Compound  Space group  Method  R(450 nm) [%]  R(550 nm) [%]  R(633 nm) [%]  R(650 nm) [%]
intermetallic Pt₅Cu₄Al  P4/mmm  r²SCAN  54  62  65  65
Mg2NbGa4  I4/mmm  r²SCAN  54  46  45  45
La2RuRhP2O2  P-4m2  r²SCAN  34  39  39  39
intermetallic ScZrAl₂  Cmmm  r²SCAN  47  51  54  54
V₄SiC₂P  P-6m2  r²SCAN  44  50  55  56
titanium sulfide (TiS₅)  Cmcm  r²SCAN+rVV10  39  40  37  37
intermetallic TiPdCu₂  Pmmn  r²SCAN  49  52  56  56
yttrium zinc silicide (Y₂Zn₂Si₃)  Cmcm  r²SCAN  53  54  57  56